1. Rb<sub>2</sub>Cu<sub>2</sub>STe (No. 38): DD-r2SCANH calculated widest gap near the Fermi level 3.461 eV, calculated gap between filled and empty levels 3.461 eV
2. ScTa<sub>2</sub>Ga<sub>4</sub> (No. 139), (101) surface, 4.2 Å thick layer: PBEsol work function 4.63 eV
3. MgPt<sub>4</sub>NiPd<sub>3</sub> (No. 42): EAM (force field) bulk modulus 198 GPa
4. Sc<sub>3</sub>GaO<sub>6</sub> (No. 36), In<sub>Ga</sub> center, 1 out of 4: r²SCAN lattice constant a 8.292 Å, lattice constant b 10.44 Å, lattice constant c 5.161 Å, mean distance from the doped site to its 4 nearest neighbours 2.033 Å, change in volume per atom 1.149 %
5. Au<sub>7</sub>Ag<sub>2</sub>In<sub>2</sub> (No. 12), (110) surface, 12.4 Å thick layer: PET-OMAD-S (machine-learned potential) (remark: doubtful: the cells may differ in a second way, such as a distortion that only some of them made, so their differences needn't come from the stated change) surface energy 0.87 J/m2
6. MoIr<sub>3</sub>Al<sub>2</sub> (No. 123): PBEsol formation energy -0.71 eV/atom
7. MgZn<sub>3</sub>Se<sub>2</sub>TeS (No. 8): HSE06 formation energy -0.92 eV/atom
8. ScZrZn<sub>2</sub> (No. 63): PBEsol lowest optical phonon at the zone centre (negative if imaginary) 57.67 cm⁻¹